Formula, Space group, Theory, Remark, Highest zone-center phonon frequency [cm⁻¹]
USi3, No. 221, GGA-PBEsol, without LO-TO splitting, 326